{"compound": "orthorhombic MgZrPd2", "space_group": "Cmcm", "method": "GGA-PBEsol", "density of states within about 0.4 eV of the Fermi energy [states/eV per atom]": 0.630}